With r2SCAN meta-GGA, we obtain for TiAlBr2Cl4 (P-1, triclinic) an average distance from Cl to its 2 nearest neighbors of 2.401 angstrom.
Calculations on Cd4AtCl7 (P1, triclinic) with DFT (PBEsol) yield an average distance from Cl to its 2 nearest neighbors of 2.477 angstrom.
With r²SCAN+D3(BJ), we obtain for Ag3Cl5F (Imm2, orthorhombic) an average distance from Cl to its 2 nearest neighbors of 2.441 angstrom.
With HSE06+D3, we obtain for Zr4I8Br3Cl (Cm, monoclinic) an average distance from Cl to its 2 nearest neighbors of 2.523 angstrom and an average distance from Br to its 2 nearest neighbors of 2.669 angstrom.
Calculations on KAg3Cl2F4 (Cmmm) with r2SCAN meta-GGA yield an average distance from Cl to its 2 nearest neighbors of 2.348 angstrom.